La5Ru4As4O6 (space group I4/mmm, tetragonal) was studied in r2SCAN meta-GGA, where its magnetic moment per atom equals 0.00 μB per atom.
Sc2ReRu (space group P4/mmm) was studied in r2SCAN meta-GGA, where its magnetic moment per atom equals 0.00 μB per atom.
Within r²SCAN, with independent particles, ScRhSe (space group F-43m, cubic) is found to have a k (film, λ = 365 nm) of 1.61 and a refractive index n of the film at 365 nm of 3.39.
Within r²SCAN+rVV10, a (01-18)-oriented CdAs2Cl2 surface (space group R-3m, rhombohedral) is found to have an E_surf of 0.50 J/m^2.
Within r2SCAN meta-GGA, Mn2NiAl2B2 (space group Cmmm, orthorhombic) is found to have an atomic volume of 10.2 Å3/atom.
Within r2SCAN meta-GGA, the (100) surface of BaPd4Sb4 (space group Cmcm) is found to have an E_surf of 0.47 J/m^2.
Zn3MoO6 (space group R3) was studied in r2SCAN meta-GGA, where its shear modulus μ equals 34 GPa and its elastic modulus (E) equals 91 GPa.
Within AMSET without the carriers' screening of phonons (r²SCAN's bands fitted to HSE06's, with spin-orbit coupling), CaPb4Te5 (space group I4/m) (temperature: 600, bands: hse06, carriers: holes, doping: 19) is found to have a hole mobility at 600 K (AMSET) of 42 cm²/(V s), a hole drift mobility along the second-best axis at T = 600 K from AMSET of 42 cm²/(V s), a fraction of hole scattering due to polar phonons in the pure crystal at 600 K of 97 %, a polar optical phonon scattering rate of holes in the pure crystal at 600 K of 146.9 per ps, a hole mobility at p = 10¹⁹ cm⁻³ and 600 K (AMSET) of 41 cm²/(V s) and a p-type conductivity at p = 10¹⁹ cm⁻³ and 600 K (AMSET) of 66 S/cm.
Within r2SCAN meta-GGA, LuBiB15C11N15H26Te3 (space group P1, triclinic) is found to have a clamped-ion permittivity ε_∞ computed with the r2SCAN functional of 4.86.
Within r2SCAN meta-GGA, RbZn2Sb2 (space group C2/m, monoclinic) (nonmagnetic calculation) is found to have a theoretical density of 5.13 g cm⁻³, a cohesive energy per atom of 2.05 eV atom⁻¹ and a D(E_F) of 0.376 per eV per atom.
Within HSE06, with r²SCAN's spin-orbit correction, Lu4In2O9 (space group P-3c1, trigonal) (wavelength: 213, thickness: 1200, diameter: 40, bias: 3, gap: HSE06, bands: semilocal) is found to have a calculated energy gap of the photodiode's absorbing layer of 4.06 eV.
Within HSE06 with independent particles, at long wavelengths, K3SmI6 (space group P21/c) is found to have a static-limit birefringence Δn(0) at the HSE06 independent-particle level of 0.010 and a HSE06 independent-particle refractive index in the long-wavelength limit of 1.86.
Within r²SCAN+U, MnFe2TcO6 (space group R3, rhombohedral) is found to have an atomic volume of 10.6 Å3/atom.
Within r²SCAN's bands fitted to HSE06's (with spin-orbit coupling), RbBaYWO6 (space group P42/mmc) is found to have a HSE06+SOC band gap of the bands used of 3.88 eV.
Within r2SCAN meta-GGA, Mn3Al6C2 (space group C2, monoclinic) is found to have a theoretical density of 3.93 g cm⁻³, a cohesive energy per atom of 4.36 eV atom⁻¹ and a D(E_F) of 0.28 per eV per atom.
Within HSE06 with spin-orbit coupling, CaSnGe2Se4 (space group P-4m2) is found to have an E_g (HSE06+SOC) of 0.11 eV, an E_inv (HSE06, negative for inverted bands) of 0.11 eV and a HSE06 topologically non-trivial gap of 0.00 eV.
ZrRu3C (space group Pm-3m, cubic) was studied in r2SCAN meta-GGA, where its atomic volume equals 13.5 Å3/atom.
Y4O5S (space group P-3m1, trigonal) was studied in HSE06 hybrid DFT, where its calculated E_g (direct) equals 4.50 eV, its theoretical density equals 5.24 g cm⁻³ and its decomposition energy (negative if stable) equals 45 meV/atom.
Within r²SCAN+U, a (0001)-oriented CsCu3O2 surface (space group P-3m1, trigonal) (remark: may be polar) is found to have an E_surf of 0.73 J/m^2.
Ti2InN MAX phase was studied in r2SCAN meta-GGA, where its r2SCAN logarithmically averaged phonon energy ħω_log equals 27.7 meV, its r2SCAN London penetration depth λ_L in the clean limit equals 70 nm, its intrinsic coherence length ξ_0 from r²SCAN equals 309 nm, its Fermi-surface variation of the superconducting energy gap Δ calculated with r2SCAN equals 118 % and its λ⟨ω²⟩ (r2SCAN) equals 542 meV².
Within r²SCAN+D4, Li7I8 (space group Cm, monoclinic) is found to have a formation energy per atom of -1.26 eV atom⁻¹.
Within r²SCAN+rVV10, wurtzite InSb (space group P6_3mc, hexagonal) is found to have a formation energy per atom of -0.19 eV atom⁻¹. In experiments on InSb (zincblende, F-43m), the formation enthalpy is -30.5 kJ/mol (300 K).
Th2InN (space group P4/nmm, tetragonal) was studied in r2SCAN meta-GGA, where its atomic volume equals 25.8 Å3/atom.
Within r2SCAN meta-GGA, NdB2C (space group Pbam, orthorhombic) is found to have a theoretical density of 6.26 g cm⁻³, a decomposition energy (negative if stable) of 49 meV/atom and a D(E_F) of 0.21 per eV per atom.